ZrO2 in the antipolar Pbca structure with a cation-site Ge doping level of 6.25% (on a (111) polar-phase template at +2% epitaxial strain, in its own energetically favored orientation, one Zr30Ge2O64 quasirandom configuration) was studied in r2SCAN+rVV10, where its Ge effective coordination number equals 5.2, its mean interatomic distance from Ge to its bonded neighbors equals 1.914 angstrom, its Zr effective coordination number equals 6.7, its mean interatomic distance from Zr to its bonded neighbors equals 2.159 angstrom, its O effective coordination number equals 3.3 and its mean interatomic distance from O to its bonded neighbors equals 2.136 angstrom.
Ge-doped t-Hf0.5Zr0.5O2 (P42/nmc, 6.25% Ge on cation sites) (on a (111) polar-phase template at +2% epitaxial strain, in its own energetically favored orientation, one Hf15Zr15Ge2O64 quasirandom configuration) was studied in r2SCAN+rVV10 (remark: the tetragonal cell is distorted, and is tetragonal only on average), where its Ge effective coordination number equals 4.0, its mean interatomic distance from Ge to its bonded neighbors equals 1.793 angstrom, its Hf effective coordination number equals 6.2, its mean interatomic distance from Hf to its bonded neighbors equals 2.117 angstrom, its Zr effective coordination number equals 6.6 and its mean interatomic distance from Zr to its bonded neighbors equals 2.148 angstrom.